Computed values

Calculations on the reaction Rh(acac)(cod)* → Rh(cod)* + acac* on Rh(211) precovered with 5.6 CH3 per nm² (1.78 nm² cell, acac: acetylacetonate, cod: 1,5-cyclooctadiene) with RPBE//rev-vdW-DF2 (remark: the barrier may be too high, as the path starts above the reactants' lowest state; DFT didn't follow the whole path; the top lies below the separated reactants or products) yield an E<sub>TS</sub> relative to the gas-phase reactant of 3.23 eV.

Calculations on the reaction Ru(EtCp)(dmpd)* → Ru(CH3C(CH2)CHC(CH2)CH2)(EtCp)* + H* on Ru(10-15) precovered with 1.2 dmpd per nm² (1.69 nm² cell, dmpd: 2,4-dimethylpentadienyl) with RPBE//rev-vdW-DF2 yield an E<sub>TS</sub> relative to the gas-phase reactant of 2.81 eV.

With r2SCAN+rVV10//rev-vdW-DF2, we obtain for the dissociation of adsorbed BH<sub>3</sub> into adsorbed BH<sub>2</sub> and H on F-precovered Mo(321) (10.8 F atoms per nm²) (cell cross-section 1.11 nm^2) (remark: the same calculation in rev-vdW-DF2 missed its lab check on clean surfaces' barriers; any barrier to entering the layer is left out) an E<sub>TS</sub> relative to the gas-phase reactant of -1.61 eV.